DFT results

Task: estimate the DFT (r2SCAN) result for Ba3LaAu2Ga6 in #191.
Answer: ε2^inter(3 eV) 6.8 and ε2^inter(5 eV) 8.3

Q: What does DFT (r2SCAN) give for La8Sn5S in #82?
A: The resistivity × MFP, worst axis is 70.5 ×10⁻¹⁶ Ω m² and the charge-current spin polarization Pj is 67 %.

Q: What does r2SCAN+U give for SrCo2O4 in #11?
A: The atomic volume is 11.1 Å3/atom.

Task: estimate the DFT (r2SCAN) result for Ag2CuSb in #123.
Answer: Sb 5p electron count per atom (filled states) 3.9 and occupied Sb 5p band center relative to the Fermi level -3.73 eV

Task: estimate the DFT (r2SCAN) result for Ti6Sn2P in #189.
Answer: principal EFG component Vzz at the Sn site 13.9 ×10²¹ V/m², η of the EFG at Sn 0.00, principal EFG component Vzz at the P site -2.01 ×10²¹ V/m² and η of the EFG at P 0.00

Q: What does DFT (r2SCAN) give for SrCa2Ge4 in #71?
A: The CIE L* is 66, the a* (CIELAB colour) is -1, the b* (CIELAB color) is -9 and the chroma C* is 9.

Task: estimate the DFT (r2SCAN) result for MgAg5 in #38.
Answer: ε2^inter(0.5 eV) 74, ε2^inter(0.75 eV) 31, ε2^inter(1 eV) 22, ε2^inter(1.25 eV) 17, ε2^inter(1.5 eV) 11 and ε2^inter(2 eV) 4.0

Task: estimate the DFT (r2SCAN) result for La2IrPdSi4 in Amm2.
Answer: CIE L* 74, a* (CIELAB colour) 1, b* (CIELAB color) 5 and chroma C* 5

Q: What does DFT (r2SCAN) give for K3(B12H12)Cl in #166?
A: The electron band mass is 0.47 m_0.

Task: estimate the hybrid DFT (HSE06) result for PdF3 in #150.
Answer: electron band mass 0.93 m_0

Q: What does DFT (r2SCAN) give for HfTiPd4Zn2 in P4/mmm?
A: The CIE L* is 72, the a* (CIELAB colour) is 4, the b* (CIELAB color) is 4 and the chroma C* is 6.

Task: estimate the DFT (r2SCAN) result for Ag7In2Ga2 in #12.
Answer: shortest Ag–Ga distance 2.68 angstrom, distance between nearest silver atoms 2.77 angstrom and shortest Ag–In distance 2.90 angstrom

Task: estimate the r2SCAN+U shifted to the HSE06 gap result for BiMn2PaO8 in #119.
Answer: long-wavelength refractive index 2.48, high-frequency dielectric constant 6.14, 589 nm refractive index 2.82, Δn(λ → ∞) 0.150, birefringence value (Δn) at λ = 589 nm 0.098 and direct-transition absorption onset at α = 1 × 10⁴ cm⁻¹ 2.15 eV

Q: What does r2SCAN+U give for double perovskite NiMnIn2O6?
A: The valence-band effective DOS at 300 K is 4.4e+19 cm^-3, the VB1–VB2 splitting in the spin channel of the VBM is 0.00 eV and the ΔE to VB top of opposite spin is 0.64 eV.

Task: estimate the DFT (r2SCAN) result for YNi2Sb in #194.
Answer: resistivity × MFP, worst axis 27.2 ×10⁻¹⁶ Ω m² and charge-current spin polarization Pj 28 %

Task: estimate the DFT (r2SCAN) result for Pd2BiSb in #187.
Answer: modulus of elasticity in shear 28.4 GPa, E-modulus 78.2 GPa, lateral contraction ratio ν 0.38, mass density 10.4 g/cm^3, bulk modulus of elasticity 107 GPa and universal anisotropy factor AU 0.76

Q: What does DFT (r2SCAN) give for MgNiSn in #62?
A: The Fermi-level DOS including spin-orbit effects is 0.40 per eV per atom.

Task: estimate the DFT (r2SCAN) result for UB12 in #225.
Answer: net magnetization 0.00 Bohr magnetons per atom

Task: estimate the DFT (r2SCAN) result for HfCoRhSn in #216.
Answer: Fermi-level DOS projected onto Hf 5d orbitals (per eV per Hf atom) 0.27, Fermi-level DOS projected onto Co 3d orbitals (per eV per Co atom) 0.078, Fermi-level DOS projected onto Rh 4d orbitals (per eV per Rh atom) 0.13, Fermi-level DOS projected onto Sn 5s orbitals (per eV per Sn atom) 0.005 and Fermi-level DOS projected onto Sn 5p orbitals (per eV per Sn atom) 0.075

Task: estimate the DFT (r2SCAN) result for Ti2Ni3Sn2 in #160.
Answer: wavelength of the reflectance dip 600 nm and R at the reflectance dip 44 %

Task: estimate the r2SCAN+U shifted to the HSE06 gap result for Ca2MnInO5 in #4.
Answer: refractive index n at 8° from [100] (λ = 589 nm) 2.00, refractive index for 589 nm light polarised parallel to the b-axis 2.03 and refractive index n for 589 nm light polarised almost normal to the a–b plane 2.11

Task: estimate the DFT (r2SCAN) result for Sr2AgAuO4 in C2/m.
Answer: K/μ 2.76, speed of longitudinal sound waves 4.36 km/s, shear-wave speed cs 2.16 km/s, Debye velocity 2.42 km/s, Debye temperature (ΘD) 288 K and minimum lattice thermal conductivity 0.77 W/m-K

Q: What does r2SCAN+rVV10 shifted to the HSE06 gap give for NaGaSeS in #9?
A: The direct-transition absorption onset at α = 1 × 10⁴ cm⁻¹ is 3.40 eV, the calculated blueshift of the absorption onset from the bandgap is 0.12 eV, the direct-transition absorption onset at α = 10 × 10⁴ cm⁻¹ is 4.29 eV, the α_dir(589 nm) is 0.00 per μm and the ideal solar cell efficiency η (thickness L = 0.5 μm, direct absorption) is 1.7 %.

Task: estimate the r2SCAN+rVV10 result for La3SbP in #62.
Answer: calculated band gap with SOC 0.00 eV

Q: What does DFT (r2SCAN) give for Sc2Ni3RhSi4 in #115?
A: The optical absorption per unit volume of a small spherical particle in water between 400 and 700 nm is 16 μm²/μm³ and the optical absorption per unit volume of a small spherical particle in water between 700 and 1350 nm is 6.6 μm²/μm³.

Task: estimate the DFT (r2SCAN) result for CaGa3Ge in #8.
Answer: formation energy -0.33 eV/atom

Q: What does r2SCAN+U give for CuMgF4 in I4/mcm?
A: The principal EFG component Vzz at the Cu site is -18.4 ×10²¹ V/m², the η of the EFG at Cu is 0.01, the magnitude of the Cu quadrupole coupling constant is 98.0 MHz, the highest nuclear quadrupole resonance frequency of copper is 49.0 MHz, the principal EFG component Vzz at the Mg site is 0.53 ×10²¹ V/m² and the η of the EFG at Mg is 0.00.

Q: What does hybrid DFT (HSE06) give for TlHg2PdF8 in #2?
A: The calculated smallest direct band-gap energy Eg,dir is 2.40 eV.

Task: estimate the r2SCAN+U result for Ag2Cu2F7 in Cm.
Answer: mean Ag Bader volume 17.8 Å3, mean Cu Bader volume 10.6 Å3 and mean F Bader volume 13.3 Å3

Q: What does r2SCAN+rVV10 give for La4AsNSe2 in #10?
A: The atomic volume is 26.0 Å3/atom.

Task: estimate the DFT (r2SCAN) result for YCu3Te3 in #58.
Answer: electron mass parallel to the c-axis 0.43 m_0, effective electron mass in the b direction 0.56 m_0 and electron effective mass me* along the a direction 0.64 m_0

Q: What does r2SCAN+rVV10 give for RbSrCdBr5 in #15?
A: The energy above the convex hull is 80 meV/atom, the E_coh is 3.19 eV/atom and the mass density is 3.75 g/cm^3.